Computed values

[SCAN+rVV10] ordered AlSe0.5S0.5 (R3m, no. 160) (remark: doubtful: it relaxed to a cell whose proportions differ from the given one's by over 8%): computed smallest direct gap = 0.360 eV